α-cristobalite SiO2(101) with a single-silanol density of 4.9 nm⁻², reaction O-SiMe(NMe2)2* + H2O → O-SiMe(NMe2)(OH)* + HNMe2 (co-reactant's ligand exchange; following O-H* + SiMe(NMe2)3 → O-SiMe(NMe2)2* + HNMe2; the grafted Si is bonded to one O of the surface), 1.63 nm² supercell; rev-vdW-DF2//r2SCAN+rVV10 (remark: r2SCAN+rVV10 missed its lab check on barriers; a higher saddle may lie on the way); activation barrier (from the adsorbed state): 0.83 eV; transition-state energy (relative to the separated reactants): 0.13 eV; reverse barrier (from an intermediate): 0.10 eV